We ran RPBE on orthorhombic TiMoSi$_2$ (Pmc2$_1$, no. 26) ((100)-plane biaxial strain: +2.25%) and found that its electronic density of states near the Fermi level (within about 0.2 eV) is 0.819 states/eV per atom.

When hexagonal NbN (P$\bar{6}$2m, no. 189) is calculated with PW91, the electronic density of states near the Fermi level (within about 0.2 eV) is 0.152 states/eV per atom.

When WMo (Cmme) (-1.6% biaxial strain in the (001) plane) is calculated with LDA, the electronic density of states near the Fermi level (within about 0.2 eV) is 0.549 states/eV per atom and the average in-plane stress (tensile positive) is -9.253 GPa.

We ran PBE on orthorhombic ordered Hf$_{0.75}$Ti$_{0.25}$B (Cmmm, no. 65) and found that its electronic density of states near the Fermi level (within about 0.2 eV) is 0.531 states/eV per atom.

We ran WC on CdSrHg2 (Fm-3m) and found that its electronic density of states near the Fermi level (within about 0.2 eV) is 0.489 states/eV per atom and its mean Fermi speed is 8.613 10⁵ m/s.

We ran LDA on monoclinic Mn$_3$Ni$_3$Sn$_2$ (Pm, no. 6) and found that its electronic density of states near the Fermi level (within about 0.2 eV) is 0.791 states/eV per atom, its spin polarisation near the Fermi level is -2.55 % and its maximum local spin moment is 3.288 μB.

When body-centered cubic Ta is calculated with PBE, the electronic density of states near the Fermi level (within about 0.2 eV) is 1.351 states/eV per atom, the mean Fermi speed is 5.886 10⁵ m/s, the isotropic shear modulus μ (Hill approximation) is 65.44 GPa, the E$_{Hill}$ is 176.6 GPa, the elastic stiffness coefficient c$_{11}$ is 264.0 GPa and the elastic stiffness coefficient c$_{12}$ is 160.7 GPa. In experiments on it, the shear modulus is 68.9 GPa (293 K, isotropic aggregate), the Young's modulus is 186 GPa (bulk), the C11 is 267 GPa (bcc) and the C12 is 157 GPa (cubic, single crystal, 298 K, adiabatic).

When L12 Pt$_3$Mn (Pm$\bar{3}$m, no. 221) is calculated with LDA, the electronic density of states near the Fermi level (within about 0.2 eV) is 0.889 states/eV per atom, the spin polarisation near the Fermi level is 38.52 % and the maximum local spin moment is 3.559 μB. Experimentally, it has an ordered moment of 3.6 μB (for Mn).

When orthorhombic PdAuSn$_8$ (C222, no. 21) is calculated with PBE, the electronic density of states near the Fermi level (within about 0.2 eV) is 0.418 states/eV per atom.

When orthorhombic Ag$_2$CuAl$_2$ (Immm, no. 71) ((001)-plane biaxial strain: -1%) is calculated with PBE, the electronic density of states near the Fermi level (within about 0.2 eV) is 0.294 states/eV per atom, the total energy per atom referenced to zero strain is 1.816 meV/atom and the average in-plane stress (tensile positive) is -1.672 GPa.

We ran r²SCAN+rVV10 on Heusler TiRu2Al (Fm-3m) and found that its electronic density of states near the Fermi level (within about 0.2 eV) is 0.854 states/eV per atom, its mean Fermi speed is 3.448 10⁵ m/s, its isotropic shear modulus μ (Hill approximation) is 103.2 GPa, its E$_{Hill}$ is 269.7 GPa, its elastic stiffness coefficient c$_{11}$ is 371.8 GPa and its elastic stiffness coefficient c$_{12}$ is 161.5 GPa.

When K3Au3Bi2 (P-6m2) is calculated with PBEsol, the electronic density of states near the Fermi level (within about 0.2 eV) is 0.317 states/eV per atom.

When monoclinic TaSnSe$_4$ (P2/m, no. 10) is calculated with r²SCAN+D3(BJ), the electronic density of states near the Fermi level (within about 0.2 eV) is 0.402 states/eV per atom.

We ran GFN1-xTB (tight binding) on SnSi4C3Ge2 (P3m1) (at 5 GPa) and found that its electronic density of states near the Fermi level (within about 0.2 eV) is 0.107 states/eV per atom.

When NbNiSi (F-43m) is calculated with PBE, the electronic density of states near the Fermi level (within about 0.2 eV) is 0.959 states/eV per atom and the mean Fermi speed is 3.074 10⁵ m/s.

When cubic Hg$_3$P$_2$ (Pn$\bar{3}$m, no. 224) (same cell size and shape as Hg$_3$As$_2$) is calculated with PBEsol, the electronic density of states near the Fermi level (within about 0.2 eV) is 0.422 states/eV per atom.

We ran LDA on tetragonal TiWAl$_6$ (P4/mmm, no. 123) and found that its electronic density of states near the Fermi level (within about 0.2 eV) is 0.340 states/eV per atom.

We ran r²SCAN+D3(BJ) on orthorhombic ordered Na$_{0.5}$Li$_{0.5}$Ge (Imm2, no. 44) and found that its electronic density of states near the Fermi level (within about 0.2 eV) is 0.113 states/eV per atom.

When hexagonal VSe (P6$_3$/mmc, no. 194) is calculated with PBE (remark: not the ground state), the electronic density of states near the Fermi level (within about 0.2 eV) is 0.738 states/eV per atom, the spin polarisation near the Fermi level is 51.70 %, the maximum local spin moment is 1.993 μB, the intraband plasma frequency ω$_p$ (isotropic average) is 3.267 eV, the Drude ħω_p (c-axis component) is 4.805 eV and the product of resistivity and electron mean free path, averaged over directions is 17.24 10⁻¹⁶ Ω m².

When Cd2PbSnS4 (Cmmm) (on the lattice of Hg2PbSnS4) is calculated with r²SCAN, the electronic density of states near the Fermi level (within about 0.2 eV) is 0.135 states/eV per atom.

When CSi3 (P3m1) (+1% biaxial strain in the (0001) plane, other dimensions held) is calculated with r²SCAN, the electronic density of states near the Fermi level (within about 0.2 eV) is 0.138 states/eV per atom, the total energy per atom referenced to zero strain is 2.162 meV/atom and the average in-plane stress (tensile positive) is 2.430 GPa.

When β-Ti is calculated with r²SCAN, the electronic density of states near the Fermi level (within about 0.2 eV) is 2.213 states/eV per atom and the mean Fermi speed is 3.049 10⁵ m/s.

We ran PBEsol on orthorhombic PtAl$_7$ (Cmmm, no. 65) (remark: doubtful: the k-mesh, or the interpolation on it, may be too coarse) and found that its electronic density of states near the Fermi level (within about 0.2 eV) is 0.357 states/eV per atom.

When Heusler TiNi$_2$Ga (Fm$\bar{3}$m, no. 225) is calculated with PBEsol, the electronic density of states near the Fermi level (within about 0.2 eV) is 0.830 states/eV per atom and the mean Fermi speed is 2.867 10⁵ m/s.